First-principles data

Within DFT (r2SCAN), Al3CrS6 in R3 is found to have a DOS effective mass m$_{d}$* of the conduction band of 4.4 m0, a N$_{C}$ (300 K) of 2.4e+20 cm^-3, a splitting between the lowest CB and the next like-spin CB of 0.06 eV, a m$_{h}$* of 1.4 m0, a density of states effective mass of holes of 3.2 m0 and an effective density of states in the valence band at room temperature of 1.4e+20 cm^-3.

Li$_{2}$FeBr$_{4}$ in Cmmm was studied in r²SCAN+U, where its DOS effective mass m$_{d}$* of the conduction band equals 10 m0, its N$_{C}$ (300 K) equals 8.5e+20 cm^-3, its splitting between the lowest CB and the next like-spin CB equals 0.00 eV, its m$_{h}$* equals 8.9 m0, its density of states effective mass of holes equals 12 m0 and its effective density of states in the valence band at room temperature equals 1.1e+21 cm^-3.